{"formula": "a-Al2O3 with a surface OH coverage of 7.2 per nm²", "case": "inhibitor layer of trimethoxy(phenyl)silane (bound by SiPh(OMe)3 + H* → SiC8H11O2* + CH4O), 1.11 nm² supercell", "xc": "rev-vdW-DF2//r²SCAN+rVV10", "remark": "r2SCAN+rVV10 missed its lab check on layers' densities and losses; one patch of a glass that a learned potential made; sensitive to the site; the full layer is bonded otherwise than a lone molecule; the slab has a lower form", "saturation density of molecules, until sites are exhausted or further molecules bind over 0.7 eV more weakly than the first [molecules per nm²]": 1.8}
{"formula": "bare Co(0001)", "case": "inhibitor layer of trimethoxy(propyl)silane (bound by Si(nPr)(OMe)3 → SiC6H15O3* + ½ H2), 1.47 nm² cell", "xc": "optB88-vdW//r²SCAN+rVV10", "remark": "r2SCAN+rVV10 missed its lab check on layers' densities and losses; a molecule has in effect broken", "saturation density of molecules, until sites are exhausted or further molecules bind over 0.5 eV more weakly than the first [molecules per nm²]": 1.4}
{"formula": "pristine (100) surface of TiN", "case": "inhibitor layer of phenol (bound by phenol → C6H5O* + ½ H2), 1.78 nm² supercell", "xc": "optB88-vdW//r²SCAN+rVV10", "remark": "r2SCAN+rVV10 missed its lab check on layers' densities and losses; its electronic state is in doubt", "saturation density of molecules, until sites are exhausted or further molecules bind over 1.3 eV more weakly than the first [molecules per nm²]": 5.6}
{"formula": "bare (0001) face of ruthenium", "case": "inhibitor layer of imidazole (bound by imidazole → C3H3N2* + ½ H2), 1.57 nm² supercell", "xc": "RPBE//r²SCAN+rVV10", "remark": "r2SCAN+rVV10 missed its lab check on layers' densities and losses; this form may be reached only by further steps", "saturation density of molecules, until sites are exhausted or further molecules bind over 1.5 eV more weakly than the first [molecules per nm²]": 4.4}